DFT results

Q: What does r2SCAN give for TiGe2 on an InP(001) substrate?
A: The specific interfacial energy is 0.81 J/m2.

Task: estimate the r2SCAN+rVV10 result for Ta2Si(101) with a NiSb2(010) overlayer.
Answer: work of separation (WoS) 2.34 J/m2, minimum interfacial distance 2.37 Å and CPD 0.64 eV

Q: What does r2SCAN+rVV10 give for a film of Cu(001) on NbC(110)?
A: The interfacial cleavage energy is 3.41 J/m2, the adhesion work (no more than twice the surface energy of the metal) is 3.41 J/m2, the contact angle θ is 46 deg and the equilibrium interface separation deq is 1.84 Å.

Q: What does dielectric-dependent PBE0 give for amorphous Ge0.6Mg0.4O1.6 on top of 4H-SiC (remark: a learned potential made the glass)?
A: The calculated gate dielectric bandgap is 6.102 eV.

Q: What does r2SCAN+rVV10 with HSE06 band edges give for Na2Se(111) on a hexagonal CdS(0001)A substrate?
A: The valence-band offset (Na2Se minus CdS) is -0.38 eV and the conduction-band offset (Na2Se minus CdS) is 0.38 eV.

Task: estimate the r2SCAN+rVV10 result for the monolayer WSSe (Se side down)/TaSe2 interface.
Answer: work of adhesion W_adh for rigid separation 0.303 J/m2, interfacial separation d_int 3.46 Å, contact work function 5.587 eV and ΔE_vac on adding the sheet 0.357 eV

Task: estimate the r2SCAN+rVV10 result for Al(001) on SnO2(110) (rutile structure).
Answer: equilibrium interface separation deq 1.42 Å

Task: estimate the r2SCAN+rVV10 with HSE06 band edges result for P63mc GaN(11-20) on Pca21 HfO2(210).
Answer: valence-band offset (GaN minus HfO2) 1.75 eV and conduction-band offset (GaN minus HfO2) -1.09 eV
Experimentally, the interface of GaN with HfO2 has a valence band offset of 0.3 eV (in size) and a conduction band offset of 2.5 eV (HfO2's edge is the higher, plasma oxidation of Hf, XPS).

Task: estimate the r2SCAN with hybrid band edges result for amorphous Ti0.6Ga0.4O1.8 on top of 4H-SiC (remark: a learned potential made the glass; this method failed a lab check: barrier for electrons).
Answer: CBO (Ti0.6Ga0.4O1.8 relative to 4H-SiC) -0.043 eV

Task: estimate the r2SCAN result for ScIn3 on BeTe(110).
Answer: specific interfacial energy 0.17 J/m2

Task: estimate the r2SCAN+rVV10 result for AlGaAs2(100) [zincblende (110)] with an Ag2SeO4(011) overlayer.
Answer: work of separation (WoS) 1.62 J/m2, minimum interfacial distance 1.81 Å and potential step due to the interface dipole -0.38 eV

Q: What does r2SCAN+rVV10 give for Cu2ZnSiTe4(001) with a BaNbO3(100) overlayer?
A: The minimum interfacial distance is 1.93 Å and the potential step due to the interface dipole is -1.23 eV.

Task: estimate the r2SCAN+rVV10 result for P4/mmm TiAlN2(001) [rock salt (100)] on Pnnm FeAs2(101) (remark: this method failed a lab check: work of separation).
Answer: work of separation (WoS) 2.41 J/m2

Task: estimate the r2SCAN+rVV10 result for CoSi2(110) with a ferroelectric orthorhombic ZrO2(110) overlayer (remark: this method missed its lab check).
Answer: out-of-plane static εr of the film 24.4

Q: What does r2SCAN+rVV10 with HSE06 band edges give for the monolayer MoSi2N4/ZrC(100) interface (remark: this method failed a lab check: a barrier's change between two contacts, against spectra)?
A: The n-type Schottky barrier height is 0.154 eV and the p-type Schottky barrier height is 2.223 eV.

Task: estimate the r2SCAN+rVV10 result for a film of Hf(0001) on MgO(001) (remark: this method failed a lab check: a work of adhesion's change between two substrates).
Answer: interfacial cleavage energy 1.17 J/m2, adhesion work (no more than twice the surface energy of the metal) 1.17 J/m2 and contact angle θ 117 deg